Computed values

DD-PBE0 gives interstitial hydrogen in amorphous indium gallium oxide (In:Ga = 1:1) (180-atom model no. 5) (remark: a learned potential made the glass; the activation energy is too high, to judge by measurements) an E_m (long-range, from the deepest site), q = +1 of 1.50 eV. RPBE//rev-vdW-DF2 gives the reaction Rh(CH2CHCH2)3* → Rh(CH2CHCH2)2(CH2CHCH)* + H* on Rh(111) precovered with 3.2 CH2CHCH2 per nm² (1.57 nm² cell) (remark: the reactant is unbound in this method, so this means little) a transition-state energy relative to the adsorbed reactant of 2.97 eV. r2SCAN on r2SCAN+rVV10 geometries gives one H2O molecule in amorphous silicon oxycarbide with 9% C and no H (modelled as Si42C10O64) (remark: not checked against measurements; the glass is a bond-switching model; for the intact gas, which may also react with the glass) a binding energy at the deepest site in the host (free gas as zero, negative if bound, median across 5 cells) of -0.58 eV. RPBE on r2SCAN+rVV10 geometries gives a single Ti atom on free-standing graphene with a single C vacancy (biaxial tension, 4%) (remark: the same calculation in r2SCAN+rVV10 missed its lab check) an E_ads at the most favorable site, referenced to the isolated atom, positive for binding of 8.43 eV and an energy relative to an adatom on the pristine sheet at its deepest site of -6.84 eV.